DFT results

Crystal	Space group	System	Theory	Remark	Result	lab value
Sc3C4	P4/mnc	interstitial F	r²SCAN	with one C atom pushed out of its site	effective volume of one added fluorine atom 8.3 Å^3	-
D03 CoFe₃	-	-	r²SCAN	-	net spin moment 2.4 Bohr magnetons per atom	CoFe3 (phase not stated): saturation moment per atom 2.5 μB (approximate peak value of Fe-Co alloys near this composition)
AuSe₂Sn₃	I4/mmm, No. 139	-	r²SCAN	-	bulk elastic modulus 60 GPa	-
AgCdCe	P6₃/mmc, No. 194	-	r²SCAN	-	formation energy per atom -0.3 eV atom⁻¹	-
Co₂Ir	Cmcm, No. 63	-	r2SCAN+rVV10	-	volumetric mass density 14.25 g/cm³; energy above the lowest-energy combination of other phases 44 meV atom⁻¹; cohesive energy per atom 5.82 eV atom⁻¹; total DOS at the Fermi energy 0.86 per eV per atom	-
CdGe₂Sc₂ (110)	P4/mbm, No. 127	-	r²SCAN	-	WF 4.0 eV	-
Co₆Ge₂Si (010)	Amm2, No. 38	-	r²SCAN	-	WF 4.5 eV	-
SrZn2N2	P-3m1	-	r²SCAN	-	G-modulus 83 GPa; modulus of elasticity 203 GPa	-
In4GeSe4	Pa-3	-	HSE06	-	calculated band gap E_g 1.5 eV	-
CuSc₂Si	P2₁/m, No. 11	-	r2SCAN+rVV10	-	volumetric mass density 4.21 g/cm³; energy above the lowest-energy combination of other phases 41 meV atom⁻¹; cohesive energy per atom 4.93 eV atom⁻¹; total DOS at the Fermi energy 0.60 per eV per atom	-
V6MnSi	Pm-3	(210) surface	r²SCAN	-	adsorption energy of intact H₂O (r²SCAN) -1.07 eV	-
As₃Sr₂Zn₂	C2/m, No. 12	-	r2SCAN+rVV10	-	G-modulus 38 GPa; modulus of elasticity 94 GPa	-
Hf₂Nb₂Rh	I4/mmm, No. 139	dilute Mn impurity	r²SCAN	-	Mn solution enthalpy 0.05 eV; solution enthalpy ΔH_sol of Mn at the solid solubility limit 0.34 eV; volume change per Mn solute atom 2.5 Å^3	-
Nd₄PbTe₃ (100)	I4/mmm, No. 139	-	r²SCAN	-	adsorption energy of intact NH₃ (r²SCAN) -0.91 eV	-
Al₂Pd₅Si (031)	Pbam, No. 55	-	r²SCAN	-	surface energy per unit area 1.6 J/m2	-
La₂Rh₃Sn₅ (130)	Ibam, No. 72	-	r2SCAN+rVV10	-	surface energy per unit area 1.4 J/m2	-